First-principles data

H-terminated Ge(111) (one H per surface Ge atom), etch step (*Ge)GeH2Cl + HCl(g) → *GeH + GeH2Cl2(g) (HCl breaking the last Ge-Ge back bond), A_cell = 1.25 nm² / RPBE//r²SCAN+rVV10 (remark: not checked against measurements) / adsorption energy before reaction (negative if bound): 0.00 eV / reaction energy (from the separated reactants to the separated products): -0.31 eV / reaction energy (from the separated reactants to the adsorbed products, before desorption): -0.19 eV / desorption energy of the gaseous product: -0.12 eV